First-principles data

ordered HgS0.5Se0.5 in No. 8 was studied in PET-OMAD-S (machine-learned potential), where its lowest optical phonon at the zone centre (negative if imaginary) equals 15.28 cm⁻¹. Within LDA, KSrZrNbO6 in P4/nmm (remark: doubtful: it includes the strain energy of another functional's geometry) is found to have an energy relative to the F-43m order of 27.73 meV/atom. Within MACE-MPA-0 (machine-learned potential), Au4MnO4 in No. 121 (uniaxial strain ∥ [001]: -0.75%) is found to have an energy relative to the unstrained cell of 0.104 meV/atom and a uniaxial stress, positive in tension of -0.289 GPa. Within PBEsol, V2MnRu in No. 123 is found to have a calculated band gap of 0.00 eV. Within r²SCAN+D3(BJ), Bi6TeSe5 in P3m1 (-0.5% biaxial strain in the (0001) plane) is found to have a calculated band gap of 0.00 eV. InBPSb in No. 160 (P = 3 GPa) was studied in PBEsol, where its elastic constant C13 equals 47.67 GPa, its elastic constant C33 equals 206.3 GPa, its elastic constant C44 equals 36.13 GPa, its Poisson's ratio (Hill average) equals 0.277, its longitudinal speed of sound in a polycrystal equals 5.250 km/s and its transverse speed of sound in a polycrystal equals 2.915 km/s. Within rev-vdW-DF2, WMo3Te8 in Pmm2 (-0.8% biaxial strain in the (010) plane) is found to have a lattice constant a of 3.507 Å, a lattice constant b of 14.13 Å, a lattice constant c of 6.075 Å, a density of 8.235 g/cm³, a mean distance to the nearest neighbour of 2.727 Å and a shortest distance from Te to its first shell of neighbours of 2.726 Å. Within r²SCAN, NaYMn2O6 in No. 31 is found to have a net magnetic moment of 0.60 μB per atom.